First-principles data

* interstitial H atom in the vicinity of the a-HfO2/a-SiO2 interface, d = 0.5 Å from interface 2 into a-SiO2, bonding: 1 O (q = +1), 1 Si (q = -1): HSE06 hybrid DFT (remark: one site in one model; one charge is only metastable; the H stays a proton, with its electrons on the stack's own atoms; this method missed its lab check) transition level above valence band of amorphous HfO2 (+1/0) 5.59 eV, transition level below conduction band of amorphous HfO2 (+1/0) -0.03 eV, transition level above valence band of amorphous SiO2 (+1/0) 6.06 eV, transition level below conduction band of amorphous SiO2 (+1/0) 1.41 eV